Computed values

r2SCAN meta-GGA predicts that AlV2C MAX phase has a plasma energy (a) of 4.8 eV and a plasma energy (c) of 2.3 eV.
HSE06+SOC predicts that hole carriers in tetragonal Bi2Ni4Zr3Sb2 in I-42m has a highest power factor over relaxation time (300 K) of 8.7 ×10¹⁰ W/(m K² s), a highest power factor over relaxation time (600 K) of 18 ×10¹⁰ W/(m K² s) and a highest power factor over relaxation time (900 K) of 31 ×10¹⁰ W/(m K² s).
HSE06+SOC gives hole carriers in monoclinic Al7BN8 in Cm a highest power factor over relaxation time (300 K) of 11 ×10¹⁰ W/(m K² s), a highest power factor over relaxation time (600 K) of 36 ×10¹⁰ W/(m K² s) and a highest power factor over relaxation time (900 K) of 58 ×10¹⁰ W/(m K² s).
r²SCAN+rVV10 and r²SCAN predicts that trigonal In2Mg2S5 in P-3m1 has an electron Frohlich coupling of 0.986, an electron polaron binding of 33 meV, an electron polaron mass of 0.27 m_e and a mean longitudinal polar phonon of 33 meV.
r²SCAN+U and HSE06 predicts that rhombohedral Cr2MnNiO6 in R3 has a largest shear thickness coupling k2 of 0.5 %, a largest clamped film e31f of 0.38 C/m² and a largest harvesting figure of 1.5 GPa.
HSE06+SOC gives holes in CaS2O3·6H2O in P-1 (remark: The holes are so heavy that they may hop rather than move in bands, which the calculation assumes) a Seebeck coefficient at 900 K (doping 1e+18 per cm³) of 827 μV/K, a Seebeck coefficient at 900 K (doping 1e+19 per cm³) of 628 μV/K, a Seebeck coefficient at 900 K (doping 1e+20 per cm³) of 430 μV/K and a Seebeck coefficient at 900 K (doping 1e+21 per cm³) of 228 μV/K.
r2SCAN meta-GGA gives YBi2O4I in P4/mmm (at 300 K) a lattice thermal conductivity within one 100 nm grain (a) of 6.5 W/(m K), a lattice thermal conductivity within one 100 nm grain (b) of 6.5 W/(m K) and a lattice thermal conductivity within one 100 nm grain (c) of 0.83 W/(m K).
r²SCAN+U gives orthorhombic perovskite FeSmO3 (at 600 K) a median free path (heat carriers) of 24 nm, a median speed (heat carriers) of 3.0 km/s and a median lifetime (heat carriers) of 6.8 ps.